Calculated properties

Au3In (Pmmn), cell chosen so that a < b by RPBE (remark: not checked against measurements) -> S_F, summed over both spins 31.7 Å⁻², average Fermi velocity 12.5 ×10⁵ m/s, g(E_F), electronic density of states per atom at the Fermi level 0.319 states/(eV atom)
Ti2PbC MAX phase by RPBE (remark: not checked against measurements) -> S_F, summed over both spins 23.5 Å⁻², average Fermi velocity 4.80 ×10⁵ m/s, g(E_F), electronic density of states per atom at the Fermi level 0.598 states/(eV atom)
L21 Ni2VAl by r²SCAN+SOC (remark: not checked against measurements; the lattice has imaginary phonons at 295 K in one or more functionals) -> S_F, summed over both spins 27.4 Å⁻², average Fermi velocity 2.86 ×10⁵ m/s, g(E_F), electronic density of states per atom at the Fermi level 0.739 states/(eV atom)
C54-TiSi2, a < b < c axis setting by TASK (remark: not checked against measurements) -> S_F, summed over both spins 25.2 Å⁻², average Fermi velocity 7.50 ×10⁵ m/s, g(E_F), electronic density of states per atom at the Fermi level 0.329 states/(eV atom)
CrB-type NbB by TASK (remark: not checked against measurements) -> S_F, summed over both spins 21.3 Å⁻², average Fermi velocity 7.40 ×10⁵ m/s, g(E_F), electronic density of states per atom at the Fermi level 0.215 states/(eV atom)
A15 Mo3Si (Pm-3n) by GGA-PBEsol (remark: not checked against measurements) -> S_F, summed over both spins 31.8 Å⁻², average Fermi velocity 6.52 ×10⁵ m/s, g(E_F), electronic density of states per atom at the Fermi level 0.444 states/(eV atom)
ZrSi2-type LuGe2 by GGA-PBEsol (remark: not checked against measurements) -> S_F, summed over both spins 23.8 Å⁻², average Fermi velocity 8.62 ×10⁵ m/s, g(E_F), electronic density of states per atom at the Fermi level 0.360 states/(eV atom)
W2CoB2 (Immm) by GGA-PBEsol (remark: not checked against measurements) -> S_F, summed over both spins 28.5 Å⁻², average Fermi velocity 4.18 ×10⁵ m/s, g(E_F), electronic density of states per atom at the Fermi level 0.484 states/(eV atom)
CaPd2P2 (I4/mmm) by GGA-PBEsol (remark: not checked against measurements) -> S_F, summed over both spins 23.6 Å⁻², average Fermi velocity 6.80 ×10⁵ m/s, g(E_F), electronic density of states per atom at the Fermi level 0.357 states/(eV atom)
LiRhIn2 (Fm-3m) by LAK (remark: not checked against measurements) -> S_F, summed over both spins 32.2 Å⁻², average Fermi velocity 10.0 ×10⁵ m/s, g(E_F), electronic density of states per atom at the Fermi level 0.344 states/(eV atom)
delta-Ni2Al3 (P-3m1) by RPBE (remark: not checked against measurements) -> S_F, summed over both spins 21.9 Å⁻², average Fermi velocity 7.73 ×10⁵ m/s, g(E_F), electronic density of states per atom at the Fermi level 0.282 states/(eV atom)
ZrSi2 (Cmcm) by HSE06 hybrid DFT (remark: not checked against measurements) -> S_F, summed over both spins 12.7 Å⁻², average Fermi velocity 7.64 ×10⁵ m/s, g(E_F), electronic density of states per atom at the Fermi level 0.185 states/(eV atom)